First-principles data

When Y₃Pt₅Se [Pmmn] is calculated with r2SCAN meta-GGA, the bulk modulus is 121 GPa.